Simulation summary

Compound  Space group  Case  Method  Maximum distance from Sb to its first-shell neighbors [Å]  Strain perpendicular to the (100) plane [%]
Co2InSb  C2/m  (100)-plane biaxial strain: -1.5%  DFT-PBEsol  2.638  1.349